Computed values

DFT-PBEsol run on HgZnS2 (P3m1) finished: compression modulus = 66 GPa
PBE0@PBE run on barium chloride (P-62m), (10-10)-oriented surface, 6.9 Å thick film finished: valence band maximum below the vacuum level = 8.94 eV
DFT (LDA) run on bismuth sulfide (R-3m), ultrathin sheet, 2-layer stack finished: calculated VBM–CBM gap = 0.69 eV; vs observed: bulk Bi2S3 (phase not stated): band gap = 1.3 eV (direct, approximate)
hybrid DFT (HSE06) run on ordered TiNCl0.5Br0.5 (Pmm2), ultrathin sheet, 3-layer stack (remark: doubtful) finished: valence band maximum below the vacuum level = 6.12 eV
rigid-ion Morse (force field) run on ordered Li2Si0.5Ge0.5O3 (Cm) finished: Hill-averaged shear modulus GH = 34.69 GPa, Young's modulus E in the Hill approximation = 89.55 GPa, highest phonon frequency at q = 0 for the cell used in the calculation = 930.2 1/cm, alloy formation enthalpy from the Cmc21 parent compounds Li2GeO3 and Li2SiO3 = 3.099 meV/atom, VRH Poisson's ratio = 0.291, longitudinal acoustic velocity (polycrystalline average) = 6.313 km s⁻¹
DFT-PBE run on YO (Fm-3m) finished: formation energy = -2.79 eV atom⁻¹
DFT-PBEsol run on ordered In1.5Ga0.5S3 (R3), Sn(In) center (site 3 of 3), sublattice concentration 1/9 finished: lattice constant a = 6.470 angstrom, cell parameter along the c axis = 17.46 angstrom, average distance from the impurity site to the 6 nearest atoms = 2.644 angstrom, ΔV_atom/V_atom = 1.011 %
DFT (r2SCAN) run on ordered CuGa0.5Al0.5O2 (P-3m1), neutral V(O) center (next to 3 Al and 1 Cu), 32-atom cell, μi = μi(pure element) (remark: doubtful: it includes the strain energy of another functional's geometry) finished: formation energy E_f = 6.16 eV
PET-OMAD-S+D3(BJ) (machine-learned potential) run on BiSbSeTe2 (R3m) (remark: without LO-TO splitting) finished: top zone-centre optical mode = 170 1/cm
DFT (r2SCAN) run on hcp cadmium, (0001)-oriented surface, 15.9 Å thick film finished: workfunction = 3.95 eV; vs observed: Cd (P63/mmc): work function = 4.12 eV
DFT-PBE run on ordered Mg0.2Zn0.8Se0.2Te0.8 (Imm2), (100)-oriented surface, 6.5 Å thick film finished: nearest-neighbor distance averaged over all atoms = 2.603 angstrom, z_max − z_min of the slab's atomic positions = 4.834 angstrom, min. internuclear distance = 2.447 angstrom
DFT-PBEsol run on tantalum hemicarbide, film, in (10-10) orientation,, ~8 Å thick, outermost Ta replaced by Ti finished: net magnetic moment μ = 0.19 μB per atom
DFT-PBE run on ordered Ta0.25Nb0.75As0.25P0.75 (Pmm2), S(P) center (next to 6 Nb), x_S = 16.7% (remark: doubtful: the average over energy may be far from the value at the Fermi level itself, and can even change the other way) finished: density of states N(E) averaged over approximately EF ± 0.4 eV = 0.292 states/eV per atom
SevenNet-0 (machine-learned potential) run on AgCu2AuSn2 (I4mm), (100)-oriented surface, 6.3 Å thick film finished: surface energy per unit area = 0.63 J/m2
DFT-PBE run on ordered GaTe0.75S0.25, ultrathin sheet (remark: doubtful) finished: valence band maximum below the vacuum level = 5.50 eV
rigid-ion Morse (force field) run on magnesium orthostannate (Pbam) finished: V/N = 11.2 Å³/atom
DFT (LDA) run on lithium niobite (LiNbO2), (11-20)-oriented surface, 7.2 Å thick film finished: calculated VBM–CBM gap = 0.30 eV
DFT-PBEsol run on B2 rhodium aluminide, (110)-oriented surface, 8.5 Å thick film (remark: doubtful: it includes the strain energy of another functional's geometry) finished: surface energy per unit area = 2.23 J/m2
rigid-ion Morse (force field) run on Mg5ZnO6 (Cmmm), (010)-oriented surface, 19.0 Å thick film finished: surface energy per unit area = 1.10 J/m2
DFT-PBE run on Al2TaNbO8 (Pnc2), neutral Al vacancy (site 2 of 2), 48-atom cell finished: total spin magnetic moment of the cell = 3 Bohr magnetons, largest atomic spin magnetic moment = 0.323 Bohr magnetons
DFT-PBEsol run on InGa2P2As (Cm) finished: electron effective mass = 0.06 mₑ
DFT-PBEsol run on InAl6 (C2/m), (100)-oriented surface, 4.7 Å thick film finished: surface energy per unit area = 0.93 J/m2
DFT-PBE run on PdNiGe (P4/nmm), (100)-oriented surface, 9.0 Å thick film finished: workfunction = 4.46 eV
DFT-PBE run on LuScO3 (P3m1), (11-20) surface, 6.9 Å film finished: electron affinity = 1.57 eV